Crystal  Space group  Functional  CIELAB lightness L*  Colour parameter a*  CIELAB b*  Chroma (C*_ab)
AgB₂Ca₂Rh₅  P4/mbm  r²SCAN  80  -3  9  9
GeMg₃Ni₂  Fd3̄m  r²SCAN  83  2  2  3